Computed values

At the r2SCAN level, W₃Cr₂MoN₆ [R3] (remark: doubtful: the cell and its end members may not have kept one structure) shows an E_mix (ref. WMoN₂ and WCrN₂, both R3) of 12.45 meV atom⁻¹.